## interstitially incorporated Zn in H-containing amorphous SiOCN (11% H), net charge 0, mean of the cells
DFT-r2SCAN results
remark: the glass is a bond-switching model; an electronic state is unsure
Bader charge of Zn (at the transition state of migration): 0.64 e
net spin moment (at the transition state of migration): 0.0 μB
distance from Zn to its nearest atom (at the transition state of migration): 1.75 Å
strain energy of the glass (at the transition state of migration): 4.07 eV